Within rev-vdW-DF2, rhombohedral Tl2SnO2 [R-3m] is found to have a ρ of 8.99 g/cm^3 and a total DOS at the Fermi energy of 0.13 per eV per atom. hexagonal NbBeB [P63/mmc] was studied in r²SCAN, where its ρ equals 6.20 g/cm^3, its ΔE vs. competing phases equals 12 meV per atom, its cohesive energy E_c equals 6.17 eV/atom and its total DOS at the Fermi energy equals 0.12 per eV per atom. Within r²SCAN, NaNbSe2 [P63/mmc] is found to have a ρ of 5.57 g/cm^3, a ΔE vs. competing phases of -31 meV per atom and a cohesive energy E_c of 4.34 eV/atom. Within r2SCAN+rVV10, tetragonal calcium diazenide (CaN2) [I4/mmm] is found to have a ρ of 3.02 g/cm^3. rhombohedral RbSr3SbO6 [R-3c] was studied in r²SCAN, where its ρ equals 5.38 g/cm^3, its ΔE vs. competing phases equals 61 meV per atom and its cohesive energy E_c equals 4.78 eV/atom. Within r2SCAN+rVV10, cubic Ba4PdTe3 [Im-3m] is found to have a ρ of 6.09 g/cm^3, a ΔE vs. competing phases of 170 meV per atom and a cohesive energy E_c of 4.16 eV/atom. rhombohedral SrCdSn2O6 [R3] was studied in r²SCAN, where its ρ equals 6.41 g/cm^3, its ΔE vs. competing phases equals 31 meV per atom and its cohesive energy E_c equals 4.68 eV/atom. tetragonal K2AgPS4 [I-4] was studied in r²SCAN, where its ρ equals 2.78 g/cm^3. cubic LiTlSb [F-43m] was studied in r²SCAN, where its ρ equals 7.51 g/cm^3, its ΔE vs. competing phases equals 136 meV per atom, its cohesive energy E_c equals 2.29 eV/atom and its total DOS at the Fermi energy equals 0.32 per eV per atom. cubic LiAuAs [F-43m] was studied in r²SCAN, where its ρ equals 8.47 g/cm^3, its ΔE vs. competing phases equals 37 meV per atom, its cohesive energy E_c equals 3.03 eV/atom and its total DOS at the Fermi energy equals 0.40 per eV per atom. Within r²SCAN, trigonal Na8Ga26N25 [P3m1] is found to have a ρ of 4.78 g/cm^3, a ΔE vs. competing phases of 37 meV per atom, a cohesive energy E_c of 3.95 eV/atom and a total DOS at the Fermi energy of 0.07 per eV per atom. Within r²SCAN, monoclinic Cu4Mg3Ta2O10 [C2/m] is found to have a ρ of 6.01 g/cm^3, a ΔE vs. competing phases of 61 meV per atom and a cohesive energy E_c of 5.63 eV/atom.